First-principles data

Q: What does DFT-r2SCAN give for full-Heusler Li2TlBi?
A: The theoretical min. direct gap is 0.12 eV and the theoretical Eg (with SOC) is 0.14 eV.

Task: estimate the r2SCAN+rVV10 result for RbYGeS3 (P21/m, no. 11).
Answer: cell volume per atom 27.6 A^3/atom

Q: What does DFT-r2SCAN give for EuRhAl4Si2 (P4/mmm)?
A: The formation enthalpy is -0.63 eV atom⁻¹.

Q: What does DFT-r2SCAN give for Zr4Ti3 (P63/m)?
A: The electronic density of states at the Fermi level N(EF) is 0.97 per eV per atom.